TlRa₂TaO₆ (space group Fm3̄m)
functional: HSE06, on r2SCAN's cells
HSE06 gap's slope with pressure: 72.6 meV per GPa

Cs2Hg (space group Fm-3m)
functional: PBE
net moment: 0.0 μB/atom

CeOs₂B₂C (space group I4/mmm)
functional: r2SCAN
net moment: 0.0 μB/atom

SrMnAsF (space group P4/nmm)
functional: r2SCAN
density: 5.06 g/cm³
cohesive energy: 4.42 eV/atom

LaCuSe₂ (space group P2₁/c)
functional: r2SCAN
energy of formation: -1.5 eV/atom

Gd₄OsO₄ (space group I4/m)
functional: a learned potential, on a structure that the potential relaxed and DFT didn't
volume by a learned potential, on a structure that it relaxed and DFT didn't: 17.61 Å³ per atom
formation energy by a learned potential, on a structure that it relaxed and DFT didn't: -2.702 eV per atom
energy above rivals by a learned potential, on a structure that it relaxed and DFT didn't: 170 meV per atom

Li₂BO₂F (space group Pmc2₁)
functional: HSE06
calculated band gap: 7.3 eV

P₂O₂F₄ (space group P2₁/m)
functional: r2SCAN+D4
net moment: 0.0 μB/atom